With r2SCAN+rVV10, we obtain for the hexagonal CrSb(10-10)/B20 PdGa(110) interface an ideal work of separation of 2.05 J m⁻², a minimum distance across the interface d_min of 2.59 Å and a ΔΦ (CrSb relative to PdGa) of 0.281 eV.
Calculations on the C-type Dy2O3(110)/cubic Si(110) interface with r2SCAN+rVV10 yield an ideal work of separation of 2.07 J m⁻², a minimum distance across the interface d_min of 1.71 Å and an interface dipole barrier of -3.35 eV.
Calculations on the cubic KMnF3(111)/hexagonal MoTe2(0001) interface with r2SCAN+rVV10 yield an ideal work of separation of 0.343 J m⁻², a minimum distance across the interface d_min of 2.95 Å and an interface dipole barrier of 0.419 eV.
Calculations on the rhombohedral RbSmO2(10-14)/tetragonal CuInSe2(101) interface with r2SCAN+rVV10 yield an ideal work of separation of 0.517 J m⁻², a minimum distance across the interface d_min of 1.80 Å and an interface dipole barrier of -1.93 eV.
Calculations on the cubic RuAl(110)/tetragonal Zr3GeO8(001) interface with r2SCAN+rVV10 (remark: this method failed a lab check: work of separation) yield an ideal work of separation of 1.86 J m⁻².
With r2SCAN+rVV10, we obtain for the cubic BeS(111)A/rhombohedral CrI3(0001) interface, fit 2 an ideal work of separation of 0.279 J m⁻², a minimum distance across the interface d_min of 3.56 Å and an interface dipole barrier of 0.194 eV.
Calculations on Ru(0001) on B2O3(01−11) (trigonal boria structure) with r2SCAN+rVV10 (remark: this method failed a lab check: a work of adhesion's change between two substrates) yield an ideal work of separation of 0.650 J m⁻², a work of adhesion (limited to the metal's work of cohesion) of 0.650 J m⁻² and a contact angle (CA) of 143 °.
Calculations on the TiSi2(021) [Cmcm]/hexagonal LaBr3(10-10) interface with r2SCAN+rVV10 (remark: this method failed a lab check: work of separation) yield an ideal work of separation of 0.229 J m⁻².
Calculations on the rhombohedral Ni3S2(10-11)/orthorhombic Ta3N5(001) interface with r2SCAN+rVV10 (remark: this method failed a lab check: work of separation) yield an ideal work of separation of 1.21 J m⁻².
Calculations on the fcc Au(110)/hexagonal CaAgP(10-10) interface with r2SCAN+rVV10 (remark: this method failed a lab check: work of separation) yield an ideal work of separation of 2.09 J m⁻².
With r2SCAN+rVV10, we obtain for Immm Rb2PtS2(011) on F-43m AlAs(110) an ideal work of separation of 0.261 J m⁻², a minimum distance across the interface d_min of 3.38 Å and an interface dipole barrier of -1.34 eV.
Calculations on the trigonal Te(10-10)/rhombohedral SrNiF6(11-20) interface with r2SCAN+rVV10 yield an ideal work of separation of 0.490 J m⁻², a minimum distance across the interface d_min of 2.70 Å and an interface dipole barrier of -2.67 eV.